With r2SCAN+rVV10, we obtain for the band of the Si-O stretch of O bonded to Hf and Si (mixed with the Hf-O stretch of O bonded to Hf and Si; one mode per cell) at the reacting site before the step O-HfBr3* + H → O-HfBr2* + HBr (earlier: HfBr4 binds at O-H and loses Br as HBr) on hydroxylated α-cristobalite SiO2(101) (single silanols, 4.9 OH/nm²) (1.6 nm² cell) (remark: such values missed their lab check in r2SCAN+rVV10) a harmonic wavenumber of 1025 cm⁻¹ and a harmonic band position after H → D exchange of 1026 cm⁻¹. Calculations on an interstitial F atom next to a C-on-Si antisite in 4H-silicon carbide (P63mc) (on the hexagonal site of Si, net spin 1 μB at charge 0 and 0 μB at charge -1, in a metastable form at charge -1) with HISS (remark: one charge is never the lowest (negative U); the pair isn't bound at some charges; such barriers missed their lab check, and real ones can be far lower) yield a classical barrier for electron capture at charge state 0 (configuration-coordinate diagram) of 0.04 eV, a non-radiative electron-capture barrier by Marcus theory, starting from charge state 0 of 0.06 eV and a hole capture barrier from Marcus theory (initial charge state -1) of 1.93 eV. With r2SCAN on HSE06 geometries, we obtain for a Hg-on-Al substitution in sapphire (alumina) (charge +2, spin 1/2, about C1 symmetry, nucleus: Hg with 6 O at 2.00 to 2.18 Å, part of the defect, 2.18 Å from the atom with the most spin) (remark: the isotropic part lacks core polarization) an isotropic ¹⁹⁹Hg hyperfine coupling a of -918 MHz and an anisotropic ¹⁹⁹Hg hyperfine constant b (A∥ = a + 2b) of 99.8 MHz. Calculations on atomic nitrogen incorporated interstitially just below the (110)-oriented W surface (the most weakly bound atom of an adsorbed layer of 10.5 N atoms/nm² (6 per cell), with the others left on the surface, most stable site up to 2.15 Å deep) with BEEF-vdW on rescaled rev-vdW-DF2 geometries (remark: the same calculation in rev-vdW-DF2 missed its lab check on pure metals) yield an energy relative to adsorbed N of 0.76 eV. Calculations on the neutral complex [AuBr(H2O)] in water (linear, singlet) with ωB97M-V/SMD//B3LYP-D4 with no outer waters yield a HOMO energy of -9.420 eV, a LUMO level (possibly a diffuse orbital) of 0.539 eV, a solvation energy from a continuum solvent model of -80.9 kJ/mol and a dipole moment of 10.54 D. Calculations on O-site vacancy in 5:1 In:Hf amorphous oxide (cation atomic ratio) (Fermi level at the conduction band minimum, against ½O2) with HSE06 (relaxed in HSE06) (remark: a learned potential made the glass; not checked against measurements) yield a formation energy standard deviation among defect sites, charge +2 of 0.53 eV. Calculations on the dissociation of adsorbed SiH3Br into adsorbed SiH2Br and H on Si/Ti-terminated C54 TiSi2(131) (a < b < c setting) with harmonic transition-state theory on RPBE//rev-vdW-DF2 (remark: it probably has a faster way to split) yield a log10 k_fwd (s⁻¹) at 200 °C of 13.0, a log10 k_fwd (s⁻¹) at 300 °C of 13.1, a log10 k_fwd (s⁻¹) at 400 °C of 13.1, a common logarithm of the rate constant of the back reaction in s⁻¹ per site, at 300 °C and unit coverages of 10.6 and a log10 of the reactive uptake coefficient per gas-surface collision at T = 300 °C of 0.0. With DFT (PBEsol), we obtain for amorphous Ti45B30N25 (a-Ti45B30N25) (melt-quenched) (remark: some light atoms bonded to each other; a learned potential made the glass) a minimum N–N interatomic distance of 2.46 Å, a minimum N–B interatomic distance of 1.42 Å, a minimum N–Ti interatomic distance of 1.87 Å, a minimum B–B interatomic distance of 1.60 Å, a minimum B–Ti interatomic distance of 2.12 Å and a minimum Ti–Ti interatomic distance of 2.56 Å. Calculations on the etch step (*Ge)GeCl3 + Cl(g) → *Ge• + GeCl4(g) (Cl• breaking the last Ge-Ge back bond; once the site has reacted with 2 HCl) on Ge(111) covered by 1 ML H (one per top Ge atom) (1.25 nm² cell) with r2SCAN+rVV10 (remark: this method missed its lab check on barriers; a barrierless path may exist; semilocal DFT tends to lower or remove radicals' barriers; without the halogen atom's spin-orbit coupling) yield a saddle-point energy relative to the separated reactants of -0.13 eV. With optB88-vdW//rev-vdW-DF2, we obtain for the reaction Co(CO)3(NO)* → Co(CO)3* + NO* on Al/Co-terminated CoAl(110) precovered with 3.3 C2H5 per nm² (0.91 nm² cell) (remark: the same calculation in rev-vdW-DF2 missed its lab check on clean surfaces' barriers; the barrier may be too high, as the path starts above the reactants' lowest state; the program warned about an electronic state) an activation barrier relative to the adsorbed reactant of 0.94 eV and an ETS − E(gas-phase reactant) of -2.35 eV. Calculations on tetragonal HfO2:Sc,P (P42/nmc, 6.25% Sc and 6.25% P relative to all cations) (stress-free, one quasi-random Hf28Sc2P2O64 cell) with HSE06 hybrid DFT (remark: the same calculation in r2SCAN+rVV10 missed its lab check; the tetragonal cell is distorted, and is tetragonal only on average; the cell is held, and may deform if free; linear only in small fields) yield an orientationally averaged static dielectric constant, clamped cell of 34.4, a lowest principal low-frequency permittivity at constant strain, electronic plus ionic of 24.8, an intermediate principal value of the clamped static dielectric tensor of 30.6 and a largest principal static εr at constant strain of 47.8. With DD-PBE0 on HSE06 geometries, we obtain for an Y-on-Al substitution next to an Y-on-Al substitution in aluminum nitride (AlN) (charge -1, spin 1/2, about Cs symmetry, nucleus: Al with 4 N at 1.85 to 1.90 Å, 3.18 Å from the atom with the most spin, mean of 2 alike) a ²⁷Al quadrupolar coupling constant of -2.71 MHz and an atomic spin population (Voronoi partitioning) of 0.005 electrons. With optB88-vdW//rev-vdW-DF2, we obtain for the reaction AlH2(N(CH3)2)* → AlH(N(CH3)2)* + H* on Al-terminated D023-ZrAl3(110) (remark: this method puts whole depositions too far uphill) a ΔE_rxn (species adsorbed separately) of 0.16 eV. With r2SCAN on HSE06 geometries, we obtain for Co on Ti's site in rutile TiO2 (P42/mnm) (charge +2, spin 3/2, about Cs symmetry) (remark: a lower, rearranged state exists) a N↑ − N↓ summed over all Co atoms of 0.74 electrons, a N↑ − N↓ summed over all O atoms of 2.39 electrons and a N↑ − N↓ summed over all Ti atoms of -0.13 electrons. With r2SCAN meta-GGA, we obtain for an interstitial H atom next to a N-on-O substitution in C-type scandium oxide (in its lowest form at each charge) (remark: the pair may not be bound; the supercell may bias an open shell's anisotropy; not checked against measurements) a lowest of the three principal elastic dipole components, charge +3, Fermi level pinned to the VBM (positive = lattice dilation) of 5.6 eV, an intermediate principal value of the elastic dipole tensor (positive = expansive) for charge state +3, Fermi level at the VBM of 11.0 eV and a largest elastic dipole eigenvalue at charge +3, Fermi energy at the valence-band maximum (positive if the lattice expands) of 17.1 eV. Calculations on the first intermediate in the aqueous cleavage of the Si-O bond of Si(OH)F2-OH by two HF (3 further explicit waters, etchant at 1 mol/L, its parts already together, associative path; at this point: adduct) with B3LYP-D4/C-PCM yield a Si(central)–O(leaving) bond length of 1.675 Å. Calculations on wurtzite AlN with Mg on 25% of the cation sites and V on 12.5% of the cation sites (stress-free, one quasi-random Al30Mg12V6N48 cell, uniform polarization reversal through the layered hexagonal structure) with DFT (PBEsol) (remark: the same calculation in r2SCAN+rVV10 missed its lab check; real films switch at far lower fields) yield a theoretical intrinsic coercivity from the steepest slope of the polarization-reversal path, forward of 12.4 MV/cm and an intrinsic coercive field from the maximum slope of the switching path, backward of 12.5 MV/cm. With HSE06 on r2SCAN geometries, we obtain for an interstitial Ag atom in borosilicate glass with a B:Si ratio of 4:15 (charge +1, Fermi level at mid-gap, mean over cells' lowest sites) (remark: not checked against measurements; the glass is a bond-switching model) a dissolution energy with respect to a free Ag atom of -0.91 eV. With r2SCAN+rVV10, we obtain for wurtzite ZnO:Al with 4.17% cation-site substitution and 2.08% of cation sites vacant for charge compensation (stress-free, one quasi-random Zn45Al2O48 cell) a Zn effective coordination number of 4.0, an average length of bonds to Zn of 1.965 Å, an Al effective coordination number of 4.0, an average length of bonds to Al of 1.779 Å, an O effective coordination number of 3.9 and an average length of bonds to O of 1.952 Å. With RPBE ΔSCF on r2SCAN+rVV10 geometries, we obtain for a Cl atom (bonded to Si, and to Al of the surface; one of 2 alike) of intact adsorbed SiHCl3 on bare Al(111) (coverage 0.91 per nm²) (remark: not checked against measurements; partly dissociated, with a bond stretched by over 18%; at best metastable, as a reacted form is lower) a Cl 2p3/2 binding energy shift relative to Cl bonded to Si in gas-phase SiHCl3 (work function of the adsorbate-free surface added) of -3.80 eV. Calculations on a near-interface oxygen vacancy in the Al2O3/As-terminated In0.5Ga0.5As(001) stack (1.3 Å into the amorphous Al2O3 from interface 2, the lower As-terminated (001) face of In0.5Ga0.5As against Al2O3, at a site bonded to 3 Al) with r2SCAN meta-GGA (remark: one site in one model; shallow levels aren't counted; includes a wider rearrangement of the stack; a lower structure may be missing) yield a stable charge state at the VBM of In0.5Ga0.5As of 2 e and a q(EF = E_CBM), In0.5Ga0.5As of 0.00 e. Calculations on vacancy-assisted Ir migration in nickel monosilicide (NiSi) (Pnma) (starting from Ir on Si's site and a vacancy of Si, whose lowest pair has Ir moved to Ni's site, axes b < a < c) with RPBE on r2SCAN geometries (remark: the same calculation in r2SCAN missed its lab check) yield a diffusion activation energy at constant vacancy concentration of 0.50 eV. With r2SCAN ΔSCF on r2SCAN+rVV10 geometries, we obtain for a C atom (bonded to 3 H and N; one of 4 alike) of intact adsorbed W(NtBu)2(NMe2)2 on hydroxylated monoclinic HfO2(-111) surface (2.3 terminal OH/nm², 2.3 bridging OH/nm²) (coverage 0.57 per nm²) (remark: not checked against measurements; at best metastable, as a reacted form is lower) a core-level carbon 1s binding-energy shift relative to C bonded to 3 H and N in gaseous W(NtBu)2(NMe2)2 of -1.01 eV, an initial-state part of the C 1s shift (relative to C bonded to 3 H and N in gaseous W(NtBu)2(NMe2)2) of 0.12 eV and a final-state (screening) part of the C 1s shift (relative to C bonded to 3 H and N in gaseous W(NtBu)2(NMe2)2) of -1.13 eV. Calculations on a single Sn adatom at a B step (with a triangular microfacet) of Ag(111) with transition-state theory on r2SCAN+rVV10 (remark: this method missed its lab check on barriers; the adatom is metastable, as it's lower once it enters or rearranges the surface) yield a hop-over (roll-over) step-descent rate per path at 25 °C of 470 s⁻¹, a hop-over (roll-over) step-descent rate per path at 100 °C of 36000 s⁻¹, a hop-over (roll-over) step-descent rate per path at 250 °C of 5.1e+06 s⁻¹ and a hop-over (roll-over) step-descent rate per path at 400 °C of 8e+07 s⁻¹. Calculations on the reaction AlMe3 → AlMe2* + Me* (dissociative adsorption) on monolayer MoS2, with one top S in 16 missing (1.40 nm² cell) with r2SCAN+rVV10 (remark: not checked against measurements) yield an adsorption energy before reaction (negative if bound) of -0.65 eV and an E(product, best site found) − E(separated reactants) of 0.38 eV. Calculations on HfO2 with the monoclinic P21/c structure and dual cation substitution by Y (3.12%) and V (3.12%) (stress-free, one quasi-random Hf30YVO64 cell) with r2SCAN+rVV10 (remark: not checked against measurements) yield a mean optical dielectric constant of 4.73. Calculations on an ordered monolayer of the phosphonic acid C8H19O3P (R-PO(OH)2 → RPO3H* + ½ H2, R = octyl) on (110) face of bare niobium (4.34 molecules per nm², 1 per cell) with r2SCAN+rVV10 on rev-vdW-DF2 geometries (remark: this kind of calculation missed its lab check; such changes were mostly too negative) yield a Φ_coated − Φ_uncoated of -2.51 eV. With HSE06 hybrid DFT, we obtain for C on N's site next to Mg on Si's site in beta-Si3N4 (P63/m) (charge 0, spin 1/2, on the N site with 3 Si at a mean 1.73 Å, about C1 symmetry, nucleus: Si with 3 N at 1.71 to 1.73 Å and 1 C at 1.91 Å, 1.91 Å from the atom with the most spin, the lower in isotropic coupling's size of 2 such) (remark: the isotropic part lacks core polarization) an A_iso(²⁹Si) of 16.2 MHz and an anisotropic ²⁹Si hyperfine constant b (A∥ = a + 2b) of -2.07 MHz. With LAK on r2SCAN geometries, we obtain for wurtzite CdSe, space group P6₃mc (No. 186), doped with In at 1.39% of the Cd sites (2.4×10^20 cm^-3) (periodic array of neutral dopants, at the undoped r2SCAN+rVV10 lattice, no spin-orbit coupling) (remark: not checked against measurements) a number of free electrons per dopant atom of 1. Calculations on the ligand transfer F* + Zn(C2H5)2 → C2H5* + ZnF(C2H5), which hands C2H5 to a top Al atom (originally bonded to 4 F and 2 O) on a-AlOF (1.39 nm² cell) with RPBE//r2SCAN+rVV10 (remark: r2SCAN+rVV10 missed its lab check on barriers; one site of one small amorphous model; the starting site has a lower form) yield a ΔE‡ relative to the adsorbed state of 1.32 eV, a saddle-point energy relative to the separated reactants of 1.89 eV and a reverse barrier from the adsorbed products of 0.27 eV. With LAK on r2SCAN geometries, we obtain for a Ga atom (bonded to 4 O; to 5 O without the defect; 2.70 Å from the defect) at an O vacancy with one H 2.8 Å away (charge -1; as H on metal; the missing O was bonded to 1 In, 1 Ga and 2 Zn; the metals nearest to the vacant site are Ga at 1.5 Å, In at 1.8 Å, Zn at 2.7 Å, Zn at 2.9 Å and Zn at 3.0 Å) in amorphous oxide with a metal composition of In:Ga:Zn = 3:1:2 (remark: such values missed their lab check; a learned potential made the glass; it may ionize in a larger cell; metals trap two of the electrons, and in HSE06 such forms are almost never as stable as charge +1) a C_Q(⁷¹Ga) of 20.8 MHz. Calculations on a Ni-on-As substitution in α-arsenic telluride (on the 4i site with 6 Te neighbours at a mean 2.88 Å, with the pure elements as reservoirs) with rev-vdW-DF2 with HSE06 band edges (remark: not checked against measurements) yield a formation energy for EF in the middle of the band gap of 0.06 eV and an equilibrium charge state for a mid-gap Fermi level of 1 e.